Computed values

SOGGA gives Ga_Sb in Hf₄Bi₂SbP [P3̄m1, #164] (on 1 of 4 sublattice sites) (remark: doubtful: it includes the strain energy of another functional's geometry) an energy of substitution of -0.04 eV.